Simulation summary

At the PET-MAD-S 1.6 (machine-learned potential) level, Cs2NaInH6 [No. 225] (at 3 GPa) shows a volume per atom of 15.6 A^3/atom.